- Na4CdU3N8 in R-3m, Li on Cd's site, in equilibrium with the phases into which the crystal would decompose: r2SCAN with HSE06 band edges formation energy with Fermi level in mid gap -0.07 eV
- Ca6Si2N in Fm-3m: r2SCAN meta-GGA energy of formation -0.64 eV/atom
- IrBaAs in P213: r2SCAN+rVV10 field gradient Vzz (Ir) 29.1 ×10²¹ V/m², field gradient's asymmetry (Ir) 0.00
- B1 titanium monocarbide: r2SCAN0 energy of formation -1.04 eV/atom; vs experiment: formation enthalpy -185 kJ/mol (NaCl type, 298 K)
- UEr2Ca3N6 in C2/m: r2SCAN meta-GGA (remark: 4f levels left out) formation energy with spin-orbit coupling -1.733 eV/atom
- SnMgK2Te4 in I-42m: r2SCAN+rVV10 rms displacement along one axis at 0 K (K) 0.068 Å, rms displacement along one axis at 0 K (Mg) 0.065 Å, rms displacement along one axis at 0 K (Sn) 0.041 Å, rms displacement along one axis at 0 K (Te) 0.044 Å
- C17H16HgO2S2 in P21: r2SCAN+rVV10 field gradient Vzz (Hg) -79.1 ×10²¹ V/m², field gradient's asymmetry (Hg) 0.24, quadrupole coupling size (Hg) 740 MHz, highest NQR line (Hg) 374 MHz
- antiferrodistortive STO, Cl_O, site 4a at 0 0 0.25, in the growth that favours it most: r2SCAN with HSE06 band edges (remark: further charges may be stable; By its imaginary polar vibration the perfect crystal would distort at 0 K, and these numbers are for the undistorted form) formation energy with Fermi level at valence band top (charge +1) -0.89 eV
- InAgSeS in Cc: GW (G0W0@r2SCAN) calculated least direct gap 1.42 eV, calculated band gap with spin-orbit coupling 1.41 eV, calculated least direct gap with spin-orbit coupling 1.41 eV
- Ti2PbO6 in C2/m, Ti_Pb, in equilibrium with the phases into which the crystal would decompose: r2SCAN with HSE06 band edges (remark: further charges may be stable) formation energy with Fermi level at valence band top (charge +1) 0.24 eV
- Bi4As2S3 in P-3m1, holes: HSE06+SOC Seebeck coefficient at 300 K (doping 1e+21 per cm³) 55 μV/K
- Co11Dy3B4 in P6/mmm: r2SCAN meta-GGA resistivity times mean free path along worst axis 22.8 ×10⁻¹⁶ Ω m², spin polarisation of current 41 %
- Pd(111)/γ-LiAlO2-structured LiAlO2(100) interface: r2SCAN+rVV10 spacing 2.13 Å
- In0.25Ga0.75P0.375Sb0.625/InAs0.5P0.5 heterojunction, (001) orientation, at the in-plane lattice constant of InP: HSE06+SOC electron barrier from the first layer into the second -0.550 eV, calculated first layer's gap 0.811 eV
- orthorhombic perovskite TmLaO3, La_Tm, in the growth that favours it most: r2SCAN with HSE06 band edges (remark: further charges may be stable) formation energy with Fermi level at valence band top (charge 0) 0.99 eV
- VGaI4 in P2/m: r2SCAN meta-GGA Neel temperature 183 K
- Sb(0001) on B-ended TiB2(0001) (aluminium diboride structure): r2SCAN+rVV10 work of adhesion (at most twice the metal's surface energy) 0.43 J/m²
- In3PtLa in I4mm: r2SCAN meta-GGA field gradient Vzz (Pt) -2.41 ×10²¹ V/m², field gradient's asymmetry (Pt) 0.00
- GeNb2O6 in Cc, F_O, site 4a at 0.06 0.08 0.29: r2SCAN with HSE06 band edges (remark: further charges may be stable) transition level below conduction band (+1/0) 0.36 eV
- Ba3La2C5O15F2 in C2/m, at 300 K: r2SCAN meta-GGA frequency below which heat is carried (90%) 154 cm-1
- Bi10O24Se3 in C2, electron carriers: HSE06+SOC Seebeck coefficient at 300 K (doping 1e+21 per cm³) -16 μV/K
- PtRh2Mn in P4/mmm: r2SCAN meta-GGA field gradient's asymmetry (Mn) 0.19
- IrSnCa2O6 in P21/c: r2SCAN meta-GGA sizes of spin moments (with spin-orbit coupling, Ir) 0.13 μB
- NbGaSr2O6 in I4/m, Fe_Nb, in the growth that favours it most: r2SCAN with HSE06 band edges (remark: further charges may be stable) formation energy with Fermi level at valence band top (charge -3) 9.53 eV
- HgCs2GeTe4 in I-42m: r2SCAN+rVV10 field gradient Vzz (Hg) -9.57 ×10²¹ V/m², field gradient's asymmetry (Hg) 0.00
- CuLa3GeSe7 in P63, on the r2SCAN+rVV10 structure: G0W0@r2SCAN calculated band gap 2.38 eV; vs experiment: band gap 2.0 eV (hexagonal, approximate value)
- CsTeF6 in R-3m: r2SCAN meta-GGA mean electron mass 6.30 m_e
- Ga2PdIrSr in P4/nmm: r2SCAN meta-GGA field gradient Vzz (Ir) 25.2 ×10²¹ V/m², field gradient's asymmetry (Ir) 0.00
- HgAg2Rb3F9 in P-3m1: r2SCAN meta-GGA field gradient Vzz (Hg) 4.58 ×10²¹ V/m², field gradient's asymmetry (Hg) 0.32, quadrupole coupling size (Hg) 42.8 MHz, highest NQR line (Hg) 21.8 MHz
- SnO2Se2Cl8 in C2/c: r2SCAN+rVV10 rms displacement along one axis at 298 K (Sn) 0.149 Å, rms displacement along one axis at 298 K (O) 0.179 Å, rms displacement along one axis at 298 K (Se) 0.158 Å, rms displacement along one axis at 298 K (Cl) 0.198 Å
- La2RuSi2 in C2/m: r2SCAN meta-GGA net moment 0.00 μB/atom
- amorphous SiO2 with a Sc3Ru metal gate: r2SCAN meta-GGA (remark: a learned potential made the glass; the effective work function missed its lab check) unrelaxed work of separation 3.282 J/m²